Computed values

formula, symmetry, case, method, remark, result
θ-Al2O3, C2/m, "Mg on Al's site next to Mg on Al's site, charge 0, spin 1, on the Al site with 6 O at a mean 1.93 Å and the Al site with 6 O at a mean 1.93 Å, about Ci symmetry, nucleus: Al with 6 O at 1.87 to 1.96 Å, 1.96 Å from the atom with the most spin, mean of 2 alike", r²SCAN on HSE06 geometries, -, ²⁷Al C_Q 3.93 MHz; local spin population from Voronoi analysis -0.006 electrons
cubic scandia, Ia-3, "Sc-site Al (Al_Sc), on the Sc site with 6 O neighbours at a mean 2.12 Å, net spin 1 μB at charge +1 and 0 μB at charge 0, in a metastable form at charge 0", HISS, from an extrapolated curve; such values missed their lab check, "ΔE_rel at q = +1, initial geometry q = 0 1.69 eV; Huang–Rhys factor in charge state +1, starting from the geometry of charge state 0 37"